Computed values

With r2SCAN meta-GGA, we obtain for CrLaF6 in Fm-3m, cubic a total magnetic moment per atom of 0.38 Bohr magnetons per atom.
With DFT (PBEsol), we obtain for a (11-20) slab of NiCoRu2 in R-3m, rhombohedral (5.2 Å thick film) a total magnetic moment per atom of 0.48 Bohr magnetons per atom.